Q: What does optB88-vdW//r2SCAN+rVV10 give for bis(ethylcyclopentadienyl)ruthenium adsorbed on 1 ML H(fcc)/Ru(0001) (lateral cell area: 1.01 nm²) (remark: not checked against measurements)?
A: The molecular adsorption energy (negative if bound) is -1.09 eV.

Q: What does rev-vdW-DF2//r2SCAN+rVV10 give for MoCl5 adsorbed on a full inhibitor layer of ethanol (bound by EtOH → C2H5O* + ½ H2; 6.7 per nm²) on clean tungsten (110) surface (lateral cell area: 1.48 nm²) (remark: not checked against measurements; the adsorbed precursor is ionized, so this holds only at about one per cell)?
A: The molecular adsorption energy (negative if bound) is -1.69 eV.

Task: estimate the ωB97M-V//r2SCAN+rVV10 result for Hf(NO3)4 adsorbed on a full inhibitor layer of (dimethylamino)trimethylsilane (bound by SiMe3(NMe2) + H* → SiC3H9* + C2H7N; 2.8 per nm²), less one molecule per cell, on a-SiO2 (4.1 OH/nm²) (lateral cell area: 1.45 nm²) (remark: not checked against measurements; one patch of a glass that a learned potential made; the slab has a lower form).
Answer: molecular adsorption energy (negative if bound) -1.07 eV

Task: estimate the r2SCAN+rVV10 result for (ethylcyclopentadienyl)(pyrrolyl)ruthenium adsorbed on a full inhibitor layer of acetylacetone (enol) (bound by Hacac + NH2* → C5H7O2* + NH3; 3.4 per nm²) on a-Si3N4 with 4.3 NH2/nm² and 4.3 NH/nm² (lateral cell area: 1.16 nm²) (remark: not checked against measurements; one patch of a glass that a learned potential made; the slab has a lower form).
Answer: molecular adsorption energy (negative if bound) -0.73 eV

Q: What does rev-vdW-DF2//r2SCAN+rVV10 give for MoCl5 adsorbed on a full inhibitor layer of benzotriazole (bound by benzotriazole + OH* → C6H4N3* + H2O; 3.6 per nm²), less one molecule per cell, on a-Al2O3 (7.2 OH/nm²) (lateral cell area: 1.11 nm²) (remark: not checked against measurements; one patch of a glass that a learned potential made; the slab has a lower form)?
A: The molecular adsorption energy (negative if bound) is -1.35 eV.

Task: estimate the rev-vdW-DF2//r2SCAN+rVV10 result for bis(ethylbenzene)molybdenum adsorbed on a full inhibitor layer of bis(dimethylamino)dimethylsilane (bound by SiMe2(NMe2)2 → SiC4H12N* + C2H6N*; 1.1 per nm²), less one molecule per cell, on bare TiN(100) slab (lateral cell area: 1.78 nm²) (remark: not checked against measurements; a structure isn't fully relaxed).
Answer: molecular adsorption energy (negative if bound) -0.65 eV

Q: What does r2SCAN+rVV10 give for MoCl5 adsorbed on a full inhibitor layer of bis(dimethylamino)dimethylsilane (bound by SiMe2(NMe2)2 + H* → SiC4H12N* + C2H7N; 1.7 per nm²) on a-HfO2 (6.7 OH/nm²) (lateral cell area: 1.19 nm²) (remark: not checked against measurements; one patch of a glass that a learned potential made)?
A: The molecular adsorption energy (negative if bound) is -0.79 eV.